bare W(110), ordered monolayer of the amine C6H7N (R-NH2 → RNH2*, R = phenyl), 4.72 molecules per nm², 2 per cell | rev-vdW-DF2 (remark: this kind of calculation missed its lab check; such changes were mostly too negative) | work function shift relative to the uncoated surface -2.50 eV
clean Cu(111) single-crystal surface, ordered monolayer of the amine C8H19N (R-NH2 → RNH2*, R = octyl), 3.64 molecules per nm², 1 per cell | BEEF-vdW on rev-vdW-DF2 geometries (remark: this kind of calculation missed its lab check; such changes were mostly too negative) | work function shift relative to the uncoated surface -2.36 eV
bare monoclinic HfO2(-111), ordered monolayer of the amine C12H27N (R-NH2 → RNH2*, R = dodecyl), 4.58 molecules per nm², 2 per cell | rev-vdW-DF2 (remark: this kind of calculation missed its lab check; such changes were mostly too negative) | change in work function after coating, taken as the vacuum-level step with band bending neglected -2.72 eV
clean Ru(0001) single-crystal surface, ordered monolayer of the sulfonic acid C12H26O3S (R-SO3H → RSO3* + ½ H2, R = dodecyl), 4.54 molecules per nm², 2 per cell | rev-vdW-DF2 (remark: this kind of calculation missed its lab check; such changes were mostly too negative) | work function shift relative to the uncoated surface -3.05 eV